Computed values

Crystal & Theory & Remark & Energy change on segregation from the lowest-energy site in bulk Nb (negative if energetically favourable) [eV] \\
\hline
intergranular diffusion of hydrogen along the Σ5(210)[001] symmetrical tilt boundary of bcc niobium & r²SCAN & this method missed its lab check & -0.03 \\